{"formula": "aluminium nitride", "case": "Hf(Al)–Y(Al), charge -1, spin 1, about Cs symmetry, nucleus: N with 3 Al at 1.86 to 1.88 Å, 1 Hf at 2.12 Å and 1 Y at 2.97 Å, 2.12 Å from the atom with the most spin", "xc": "PBEsol on HSE06 geometries", "¹⁴N isotropic hyperfine coupling constant [MHz]": 3.47, "axial part b of the ¹⁴N hyperfine interaction (A∥ = a_iso + 2b) [MHz]": -0.69, "¹⁴N nuclear quadrupole coupling constant [MHz]": -0.94, "atomic spin population (Voronoi partitioning) [electrons]": 0.092}